Computed values

Formula & Theory & Remark & Theoretical band gap of the dielectric [eV] \\
\hline
InAlAs$_{2}$ channel with an a-HfTiO$_{4}$ dielectric & dielectric-dependent PBE0 & a learned potential made the glass; this method failed its lab check & 5.130 \\